DFT results

Within PBEsol, Al2In2N2PAs (space group Pmm2) ((100) biaxial strain, ε = +1%) is found to have a wavenumber of the lowest-lying optical phonon at the Brillouin zone centre (negative if imaginary) of 83.57 cm^-1.